[r²SCAN] Cs4Ni3IrO8 (Amm2) (remark: the magnetic order is undecided): magnetic moment per atom = 0.06 μB/atom
[r²SCAN+rVV10] PbI2 (Fd-3m): magnetic moment per atom = 0.00 μB/atom
[r²SCAN] Li3Ca3AsP2 (P-62m): magnetic moment per atom = 0.00 μB/atom
[r²SCAN+rVV10] Ba2GaF7 (C2/m): magnetic moment per atom = 0.00 μB/atom
[r²SCAN] CeIrSi2 (Cmcm): magnetic moment per atom = 0.00 μB/atom
[r²SCAN+U] LiCoCrO4 (Imma): magnetic moment per atom = 0.00 μB/atom
[r²SCAN] UNiGe (Pnma): magnetic moment per atom = 0.00 μB/atom
[r²SCAN] Rb2BeCo2O4 (P42/nnm): magnetic moment per atom = 0.00 μB/atom
[r²SCAN] Nb2Ru3SnGe (R3m): magnetic moment per atom = 0.00 μB/atom
[r²SCAN] K2NaN (Fm-3m): magnetic moment per atom = 0.00 μB/atom
[r²SCAN] AlF3 (R-3m): magnetic moment per atom = 0.00 μB/atom
[r²SCAN+U] K6Ni5Mn6O23 (P1) (remark: the magnetic order is undecided): magnetic moment per atom = 0.25 μB/atom
[r²SCAN] LiHS (Cmc21): magnetic moment per atom = 0.00 μB/atom
[r²SCAN] brannerite-type CdV2O6: magnetic moment per atom = 0.00 μB/atom
[r²SCAN] Mn6Au2Sn (Fmmm): magnetic moment per atom = 0.00 μB/atom
[r²SCAN] Ti2ZnB2 (Pmmm): magnetic moment per atom = 0.00 μB/atom
[GGA-PBE] ThIrSi (I41md): magnetic moment per atom = 0.00 μB/atom
[r²SCAN+rVV10] Sc7NCl12 (R-3) (remark: the magnetic order is undecided): magnetic moment per atom = 0.00 μB/atom
[r²SCAN] Sr2BN2H (R-3m): magnetic moment per atom = 0.00 μB/atom
[r²SCAN] PbZrO3 (Amm2): magnetic moment per atom = 0.00 μB/atom
[r²SCAN] RbBe2(BO3)F2 (R-3c): magnetic moment per atom = 0.00 μB/atom
[r²SCAN+U] Rb3VF6 (R-3m) (remark: the magnetic order is undecided): magnetic moment per atom = 0.20 μB/atom
[r²SCAN+U] AcFeTh2O6 (R-3m): magnetic moment per atom = 0.00 μB/atom
[r²SCAN+rVV10] tetragonal CsPb2Cl5: magnetic moment per atom = 0.00 μB/atom
[r²SCAN] TaVBe (Imma): magnetic moment per atom = 0.00 μB/atom
[r²SCAN+rVV10] LiBF4 (R-3): magnetic moment per atom = 0.00 μB/atom
[r²SCAN] CuTcO4 (I-4): magnetic moment per atom = 0.00 μB/atom
[HSE06] K2NaTlF6 (Fm-3m): magnetic moment per atom = 0.00 μB/atom
[r²SCAN] RhSbTe (P213): magnetic moment per atom = 0.00 μB/atom
[r²SCAN+rVV10] PtIBr (Cm): magnetic moment per atom = 0.00 μB/atom
[r²SCAN] RbHgCl3 (P4/mbm): magnetic moment per atom = 0.00 μB/atom
[r²SCAN+rVV10] α-AgVO3: magnetic moment per atom = 0.00 μB/atom